Calculated properties

When C on O's site next to a vacancy of O in α-Al2O3 [R-3c] (net spin 0 μB at charge +2 and 1 μB at charge +1, in a metastable form at charge +1) is calculated with HSE06 + one-dimensional multiphonon theory (remark: it has rearranged away from the named sites; a lower electronic state was found; the carrier changes its orbital on the way; from an extrapolated curve; such values missed their lab check badly, and real capture can be far faster), the direct multiphonon capture cross-section at 300 K (hole capture at charge +1) is 2e-21 cm², the direct multiphonon capture cross-section at 150 K (hole capture at charge +1) is 1.4e-22 cm², the direct multiphonon capture cross-section at 450 K (hole capture at charge +1) is 1.1e-20 cm², the direct multiphonon capture coefficient at 300 K (hole capture at charge +1) is 1.6e-14 cm³/s and the activation energy of the capture cross-section near 300 K (hole capture at charge +1) is 0.11 eV.
We ran HISS + one-dimensional multiphonon theory with HSE06 coupling on Na on In's site in bixbyite In2O3 [Ia-3] (on the In site with 6 O neighbours at a mean 2.19 Å, net spin 1 μB at charge +1 and 0 μB at charge 0) (remark: the same atoms are lower as another defect; the carrier changes its orbital on the way; other routes probably dominate; such values missed their lab check badly, and real capture can be far faster) and found that its direct multiphonon capture cross-section at 300 K (electron capture at charge +1) is 8.7e-18 cm².